Simulation summary

[r2SCAN+rVV10] freestanding (001)-oriented HfO2 thin film 8 cation layers thick, cut from the ferroelectric orthorhombic Pca2_1 phase, polar axis c, with 1 × (F⁻ added on the positive face and O replaced by F on the negative face) per 26 Å² cell (remark: not checked against measurements): effective coordination number in cation layer 7 (counted from the polarization's positive face) = 6.7, effective coordination number in cation layer 8 (counted from the polarization's positive face) = 5.8
[r2SCAN+rVV10] freestanding (101)-oriented Hf0.5Zr0.5O2 thin film 8 cation layers thick, cut from the ferroelectric orthorhombic Pca2_1 phase, polar axis c, Hf and Zr in alternate planes, at -1.5% biaxial strain, bare, faces named by its polarization as cut (remark: not checked against measurements; the film left that phase as it relaxed, and what it became depends on the search): effective coordination number in cation layer 7 (counted from the polarization's positive face) = 6.0, effective coordination number in cation layer 8 (counted from the polarization's positive face) = 5.2